[LAK on r²SCAN geometries] low-density a-InGaZnO₄ (ρ = 5.53 g/cm³), O atom (bonded to 2 In, 1 Ga and 1 Zn; to 1 In, 1 Ga and 1 Zn without the defect; 2.62 Å from the defect) at interstitial H (charge -1; as a hydroxyl; nearest metals In at 2.5 Å, Ga at 2.5 Å, Ga at 2.6 Å, Zn at 2.6 Å and In at 3.1 Å) (remark: such values missed their lab check; a learned potential made the glass; metals trap two of the electrons, and in HSE06 such forms are almost never as stable as charge +1; includes a lasting rearrangement of the glass; the sign means little, as η is near 1): ¹⁷O quadrupolar coupling constant C_Q = -2.53 MHz